Calculated properties

Crystal; Symmetry; Theory; Result
ordered Ba0.8Sr0.2Mg; P4/mmm; r2SCAN; "interband ε2 (0.5 eV) 53; interband ε2 (0.75 eV) 36; interband ε2 (1 eV) 15; interband ε2 (1.25 eV) 9.3; interband ε2 (1.5 eV) 9.2; interband ε2 (2 eV) 13"
Au5In3; Cmmm; r2SCAN; "interband ε2 (3 eV) 6.2; interband ε2 (5 eV) 4.1"
Ca2LaMg9; R-3m; r2SCAN; "interband ε2 (0.5 eV) 96; interband ε2 (0.75 eV) 70; interband ε2 (1 eV) 44; interband ε2 (1.25 eV) 32; interband ε2 (1.5 eV) 18; interband ε2 (2 eV) 10"
Co2PSn; Pmmn; r2SCAN; "interband ε2 (3 eV) 15; interband ε2 (5 eV) 13"
LiPd7; Fm-3m; r2SCAN; "interband ε2 (3 eV) 9.3; interband ε2 (5 eV) 4.6"
Cu2LaMg2Sn2; R-3m; r2SCAN; "interband ε2 (3 eV) 20; interband ε2 (5 eV) 6.9"
CoIn2; P4/mmm; r2SCAN; "interband ε2 (0.5 eV) 14; interband ε2 (0.75 eV) 12; interband ε2 (1 eV) 8.8; interband ε2 (1.25 eV) 21; interband ε2 (1.5 eV) 25; interband ε2 (2 eV) 21"
FPuS; P4/nmm; r2SCAN; "interband ε2 (3 eV) 1.5; interband ε2 (5 eV) 5.0"